Computed values

Formula  Symmetry  Method  Elastic constant C33 [GPa]  Elastic constant C44 [GPa]
1T-TaSe2  P-3m1  rVV10  52.49  13.99